First-principles data

Within r2SCAN+rVV10, Cu(100) [Fm-3m]/Ca4As2O(101) [I4/mmm], coincidence cell 3 (remark: this method failed a lab check: work of separation) is found to have a work of separation of 1.51 J/m². SnO(001) [P4/nmm]/Cu2ZnSnS4(100) [I-4] was studied in r2SCAN+rVV10, where its work of separation equals 0.479 J/m², its shortest distance across equals 2.45 Å and its interface dipole equals -0.929 eV. Within r2SCAN+rVV10, NbIr(100) [P4/mmm]/ZrMo2(100) [Fd-3m] is found to have a work of separation of 5.39 J/m², a shortest distance across of 2.52 Å and a contact potential of 0.696 eV. Within r2SCAN+rVV10, P6/mmm ZrB2(10-11) on Fm-3m TiC(100) is found to have a work of separation of 2.90 J/m², a shortest distance across of 1.65 Å and a contact potential of -0.356 eV. ThCl4(100) [I41/amd]/Li2Se(111) [Fm-3m] was studied in r2SCAN+rVV10, where its work of separation equals 0.122 J/m², its shortest distance across equals 2.55 Å and its interface dipole equals -0.0429 eV. Ir3Si4(100) [Pnma]/WC(10-11) [P-6m2] was studied in r2SCAN+rVV10, where its work of separation equals 4.25 J/m², its shortest distance across equals 1.90 Å and its contact potential equals 0.615 eV. Within r2SCAN+rVV10, Ag(100) [Fm-3m]/Lu2Si2O7(010) [C2/m], coincidence cell 2 (remark: this method failed a lab check: work of separation) is found to have a work of separation of 0.854 J/m². R-3c Ga2O3(0001) on P42/nmc ZrO2(001), fit 2 was studied in r2SCAN+rVV10, where its work of separation equals 1.15 J/m², its shortest distance across equals 1.90 Å and its interface dipole equals -0.0206 eV. P4/nmm TmOI(001) on Fm-3m KF(100) was studied in r2SCAN+rVV10, where its work of separation equals 0.200 J/m², its shortest distance across equals 3.78 Å and its interface dipole equals 0.105 eV. Within r2SCAN+rVV10, Pt3Si(110) [C2/m]/AuSn4(010) [Ccce] is found to have a work of separation of 1.95 J/m², a shortest distance across of 2.65 Å and a contact potential of 1.15 eV. Within r2SCAN+rVV10, I4/mmm VNi3(001) on P42/mnm MgTa2O6(101) (remark: this method failed a lab check: work of separation) is found to have a work of separation of 1.93 J/m². Within r2SCAN+rVV10, Cu2GeSe3(010) [Cc]/Si3N4(10-10) [P31c] is found to have a work of separation of 1.57 J/m², a shortest distance across of 1.88 Å and an interface dipole of -0.171 eV. Pd2B(010) [Pnnm]/TaN(100) [Fm-3m] was studied in r2SCAN+rVV10, where its work of separation equals 1.87 J/m², its shortest distance across equals 2.24 Å and its contact potential equals 1.41 eV. Within r2SCAN+rVV10, InP(111)A [F-43m]/InSe(0001) [P-6m2], coincidence cell 2 is found to have a work of separation of 0.385 J/m², a shortest distance across of 3.09 Å and an interface dipole of -0.169 eV. Within r2SCAN+rVV10, Ca(110) [Fm-3m]/OsSi(110) [P213] (remark: this method failed a lab check: work of separation) is found to have a work of separation of 2.77 J/m². Within r2SCAN+rVV10, P42/mnm MgF2(100) on Immm RbO(011) is found to have a work of separation of 0.239 J/m², a shortest distance across of 2.83 Å and an interface dipole of 0.954 eV. Within r2SCAN+rVV10, SnSe(010) [Cmcm]/SiB3(010) [Imma], coincidence cell 2 is found to have a work of separation of 0.911 J/m², a shortest distance across of 2.22 Å and an interface dipole of -0.674 eV. Within r2SCAN+rVV10, Pnnm NiSb2(110) on Pm-3m SmRh(100), fit 3 is found to have a work of separation of 3.07 J/m², a shortest distance across of 2.57 Å and a contact potential of 0.323 eV. Fe(100) [Im-3m]/IrO2(110) [P42/mnm] was studied in r2SCAN+rVV10, where its work of separation equals 3.39 J/m², its shortest distance across equals 1.77 Å and its contact potential equals -2.20 eV. Within r2SCAN+rVV10, GeO2(100) [P42/mnm]/LiF(100) [Fm-3m], coincidence cell 2 is found to have a work of separation of 0.390 J/m², a shortest distance across of 2.08 Å and an interface dipole of 0.144 eV. Within r2SCAN+rVV10, MgSiN2(010) [Pna21]/Li2CN2(101) [I4/mmm] is found to have a work of separation of 1.12 J/m², a shortest distance across of 1.87 Å and an interface dipole of 1.21 eV. Within r2SCAN+rVV10, P63/mmc Tl(10-10) on Fm-3m YP(100) is found to have a work of separation of 0.734 J/m², a shortest distance across of 2.91 Å and a contact potential of -0.413 eV. Ni(100) [Fm-3m]/MnAl(001) [P4/mmm] was studied in r2SCAN+rVV10, where its work of separation equals 4.62 J/m², its shortest distance across equals 2.32 Å and its contact potential equals 0.598 eV. P63/mmc AuSn(10-10) on Fm-3m Pt(111), fit 4 was studied in r2SCAN+rVV10, where its work of separation equals 2.73 J/m², its shortest distance across equals 2.62 Å and its contact potential equals -1.48 eV.